DFT results

Silicon-site osmium (OsSi) in α-quartz silicon dioxide (spin-polarized, total moment 2 μB at charge state +2 and 1 μB at charge state +1) was studied in HSE06 (remark: the spin is unsure; such barriers missed their lab check, and real ones can be far lower), where its classical barrier to hole trapping by the defect in charge state +1, from configuration-coordinate curves equals 0.03 eV and its Marcus barrier for hole capture in charge state +1 equals 0.03 eV.

Within B3LYP-D4/C-PCM, the first intermediate along the pathway for aqueous Ge–O cleavage by HCl in GeO2 modeled as the GeCl(OH)2-OGeH3 cluster (3 further explicit waters, etchant at 1 mol/L, its parts already together, associative path; at this point: adduct) is found to have a Ge–O distance to the leaving group of 1.796 Å.

A chromium interstitial defect (Cr_i) in hexagonal cadmium(II) selenide was studied in r²SCAN+rVV10 with HSE06 band edges (remark: a lower state may be missing), where its zero-phonon energy for hole capture at a centre of charge +1 equals 0.83 eV, its structural relaxation energy after a defect of charge +1 captures a hole equals 0.48 eV, its average phonon energy for hole capture in charge state +1 equals 14 meV, its Huang–Rhys factor S (lower bound, hole capture, q = +1) equals 34.3 and its ΔEb (classical, nonradiative hole capture, q = +1) equals 0.06 eV.

Tetrakis(dimethylamido)hafnium adsorbed on a full inhibitor layer of 1,3-dimethylimidazol-2-ylidene (bound by IMe → C5H7N2* + ½ H2; 3.4 per nm²) on clean (111) facet of Cu (simulation cell cross-section 1.48 nm²) was studied in optB88-vdW//r²SCAN+rVV10 (remark: not checked against measurements), where its molecular E_ads, negative for exothermic adsorption equals -0.94 eV.

gaseous HfCl4(PH3) was studied in PBE0-D3(BJ), where its shortest Hf-Cl distance, centre to ligand equals 2.324 Å, its longest Hf–Cl distance from central atom to ligand equals 2.336 Å, its Hf-P internuclear separation (center-ligand) equals 2.849 Å, its IAO charge on the central Hf equals 1.15 e and its QTAIM atomic charge q(Hf) at the central atom equals 2.43 e.

InGaZnO4 (R3m) with Sc on 25% of the Zn sites (3.1×10²¹ cm⁻³) (crystal with Ga and Zn in separate layers, periodic array of neutral dopants, at the undoped r2SCAN lattice, no spin-orbit coupling) was studied in TASK on r²SCAN geometries (remark: not checked against measurements), where its free-electron count per dopant equals 1.

the aqueous cleavage of the Ge-O bond of GeF3-OSiH3 (a cluster model of SiGe's oxide) by HF (3 further explicit waters, etchant at 1 mol/L, associative path) was studied in ωB97M-V/SMD//B3LYP-D4 (remark: this method missed its lab check), where its largest free energy barrier at 25 °C measured from the reactants or any preceding minimum equals 44.6 kJ mol⁻¹ and its per-bond log10 TST rate (rate in s⁻¹) for 1 M etchant at T = 25 °C equals 5.0.

The reaction HfCl4 → HfCl3* + Cl* (dissociative adsorption) on bare bixbyite In2O3(111) (1.78 nm² cell) was studied in rev-vdW-DF2//r²SCAN+rVV10 (remark: not checked against measurements), where its reaction energy at the most stable site found, from separated reactants to product equals -2.93 eV.